Calculated properties

Compound & Case & Theory & Remark & Segregation energy from a substitutional site in bulk W (negative if bound) (most stable site) [eV] \\
\hline
Co at the Σ9 (114)[1-10] symmetric tilt grain boundary in bcc W & one solute atom per 0.85 nm² & RPBE & the same calculation in r2SCAN missed its lab check & -1.40 \\